DFT results

r2SCAN predicts that Ti3AlN [Pm-3m] has a unscreened plasma energy of free electrons of 2.14 eV, a lowest plasmon of 14.42 eV, a sunlight absorbed by an opaque piece of 48 %, a daylight through a 10 nm film of 17 % and a mean interband ε2 from 800 to 2500 nm of 27.
r²SCAN+rVV10 predicts that Y₈ZnTe₄Se₃ [R3̄m] has a mean Bader charge (Y) of 1.66 e, a mean Bader charge (Zn) of -2.31 e, a mean Bader charge (Te) of -1.47 e and a mean Bader charge (Se) of -1.68 e.
r2SCAN predicts that Sm₃Si₆N₁₁ [P4bm] has a mean Bader charge (Sm) of 2.05 e, a mean Bader charge (Si) of 3.19 e and a mean Bader charge (N) of -2.30 e.
r2SCAN predicts that Sc₂Ru₂Ga [P4/mbm] has an absorption of a small sphere in water (400 to 700 nm) of 11 μm²/μm³ and an absorption of a small sphere in water (700 to 1350 nm) of 3.5 μm²/μm³.
r²SCAN+U predicts that Ag2MgFeF7 [Imma] has a bulk modulus of 79 GPa.
r2SCAN predicts that TaVB₃ [Cmcm] has a shear modulus of 236 GPa, a Young's modulus of 563 GPa, a Poisson ratio of 0.19, a density of 9.64 g/cm³, a hydrostatic bulk modulus of 303 GPa and a universal anisotropy index of 0.10.
HSE06 gives YbZn₃O₄ [Cmmm] a sizes of the largest moments within atomic spheres (Yb) of 0.21 μB.
r2SCAN gives WRuAl [Cmcm] an interband ε2 (0.5 eV) of 54, an interband ε2 (0.75 eV) of 24, an interband ε2 (1 eV) of 24, an interband ε2 (1.25 eV) of 16, an interband ε2 (1.5 eV) of 15 and an interband ε2 (2 eV) of 18.
r2SCAN gives ScCoSn [Pnma] a formation energy of -0.45 eV per atom.
r2SCAN predicts that Mg₂Pd₂In [Immm] has a colour CIELAB (L*) of 79, a colour CIELAB (a*) of 1, a colour CIELAB (b*) of 7 and a colour CIELAB (C*) of 7.
GW (G0W0@r²SCAN) predicts that CoCrO4 [Cmcm] has a calculated least direct gap of 1.90 eV, a calculated band gap with spin-orbit coupling of 1.87 eV, a quasiparticle weight at valence top of 0.61 and a quasiparticle weight at conduction bottom of 0.64.
r2SCAN gives La4Ru2Zn [R-3m] an interband ε2 (3 eV) of 17 and an interband ε2 (5 eV) of 7.0.